Task: estimate the PBE+D3(BJ) result for B1 SiC.
Answer: density of states within about 0.2 eV of the Fermi level 0.134 states/eV per atom and energy relative to the P63mc structure 665.9 meV/atom

Task: estimate the GGA-PBE result for Ti$_{2}$LaCaO$_{6}$ (Fm$\bar{3}$m).
Answer: density of states within about 0.2 eV of the Fermi level 0.267 states/eV per atom, shear modulus (Hill average) 91.99 GPa, Young's modulus (Hill average) 235.9 GPa, elastic constant C11 333.2 GPa, elastic constant C12 104.2 GPa and elastic constant C44 79.43 GPa

Q: What does GGA-PBEsol give for AlHf$_{5}$SiC$_{3}$ (R3m) (ε$_{biax}$ = +2% in the (0001) plane)?
A: The density of states within about 0.2 eV of the Fermi level is 0.306 states/eV per atom, the energy relative to the unstrained cell is 12.44 meV/atom and the mean in-plane stress, positive in tension is 6.808 GPa.

Q: What does GGA-PBEsol give for bcc Ca?
A: The density of states within about 0.2 eV of the Fermi level is 1.548 states/eV per atom, the mean Fermi velocity is 2.966 10⁵ m/s and the energy relative to the I4/mmm structure is 1.05 meV/atom.

Q: What does GGA-PBEsol give for PtCo$_{2}$Ir (I$\bar{4}$m2) (ε$_{biax}$ = -0.5% in the (100) plane)?
A: The density of states within about 0.2 eV of the Fermi level is 1.480 states/eV per atom, the mean Fermi velocity is 2.768 10⁵ m/s, the spin polarisation near the Fermi level is -4.60 %, the largest spin moment on one atom is 1.386 μB, the energy relative to the unstrained cell is 0.753 meV/atom and the mean in-plane stress, positive in tension is -1.907 GPa.

Task: estimate the GGA-PBE result for Al$_{4}$NiRhRu$_{2}$ (R$\bar{3}$m) (-3% strain along [0001], no Poisson relaxation).
Answer: density of states within about 0.2 eV of the Fermi level 0.186 states/eV per atom, energy relative to the unstrained cell 14.24 meV/atom and uniaxial stress, positive in tension -12.19 GPa

Q: What does GGA-PBE give for TiNb$_{3}$N$_{4}$ (P$\bar{6}$m2) (ε$_{biax}$ = -2% in the (0001) plane)?
A: The density of states within about 0.2 eV of the Fermi level is 0.334 states/eV per atom, the energy relative to the unstrained cell is 19.53 meV/atom and the mean in-plane stress, positive in tension is -14.98 GPa.

Q: What does GGA-PBE give for a 2D sheet of ZrSeTe?
A: The density of states within about 0.2 eV of the Fermi level is 0.215 states/eV per atom.

Task: estimate the revTPSS result for Pb2NbTiO6 (P4/mmm).
Answer: density of states within about 0.2 eV of the Fermi level 0.227 states/eV per atom

Task: estimate the GGA-PBEsol result for Co$_{5}$Ru (Amm2) (ε$_{biax}$ = -3% in the (100) plane).
Answer: density of states within about 0.2 eV of the Fermi level 1.208 states/eV per atom, spin polarisation near the Fermi level -8.57 %, largest spin moment on one atom 1.593 μB and mean in-plane stress, positive in tension -19.02 GPa

Task: estimate the GGA-PBE result for La2NP (R-3m) (remark: doubtful).
Answer: density of states within about 0.2 eV of the Fermi level 0.109 states/eV per atom

Q: What does LDA give for VAlAs$_{2}$I$_{2}$ (Cm) (uniaxial [010] strain of -3%)?
A: The density of states within about 0.2 eV of the Fermi level is 0.492 states/eV per atom and the largest spin moment on one atom is 0.000 μB.